Formula  Case  Method  Remark  Result
NH2-functionalized Si(100)-(2×1) with one NH2/H pair on each dimer, identically oriented throughout the row  reaction N-H* + AlMe3 → N-AlMe2* + CH4 (first ligand exchange), 1.18 nm² cell  HSE06-D3(BJ)//r2SCAN+rVV10  its k-points omit Γ, so the gap may be too wide  computed energy gap of the unreacted thin slab including surface states 1.96 eV; vacuum-referenced highest occupied level of the unreacted slab -4.82 eV; lowest unoccupied eigenvalue of the slab prior to the step (E_vac = 0) -2.85 eV; computed band gap of the thin slab at the transition state (surface states included) 1.99 eV; computed thin-slab band gap with surface states for the product surface after any gaseous product has desorbed 1.96 eV; position of the slab's highest filled level on the vacuum scale following the reaction and release of any volatile product -4.56 eV
a-Si3N4 with 4.3 NH2/nm² and 4.3 NH/nm²  etch step (*N)SiF3 + H2O(g) → *NH + SiF3(OH)(g) (H2O breaking the last Si-N back bond; once the site has reacted with 2 HF; the site also has a dative bond to *NH2), at the Si that starts bonded to F at 1.61, F at 1.61, F at 1.63, N at 1.73 and N at 2.15 Å, whose 1.73 Å bond breaks, 1.16 nm² cell  HSE06-D3(BJ)//r2SCAN+rVV10  one patch of a glass that a learned potential made; one site of one small amorphous model; the surface is metastable, as it has a lower form  computed E_gap (thin slab, incl. surface states, before reaction) 4.64 eV; vacuum-aligned HOMO level of the starting slab -5.59 eV; vacuum-referenced lowest unoccupied eigenvalue of the slab prior to the step -0.95 eV; computed thin-slab band gap including surface states at the transition state 4.60 eV
OH-terminated α-quartz SiO2(0001) (geminal silanols, 9.7 OH/nm²)  etch step (*O)SiF3 + CF4(g) → *OCF3 + SiF4(g) (CF4 breaking the last Si-O back bond; once the site has reacted with 1 HF), 1.44 nm² cell  HSE06-D3(BJ)//r2SCAN+rVV10  -  computed E_gap (thin slab, incl. surface states, before reaction) 7.45 eV; vacuum-aligned HOMO level of the starting slab -9.12 eV; vacuum-referenced lowest unoccupied eigenvalue of the slab prior to the step -1.67 eV; computed E_LUMO − E_HOMO of the reacted thin slab (surface states counted, any gas product removed) 7.45 eV; highest occupied eigenvalue of the reacted slab, referenced to the vacuum level, with no gas-phase products present -8.97 eV; E_LUMO of the reacted slab (E_vac = 0, any gas product removed) -1.51 eV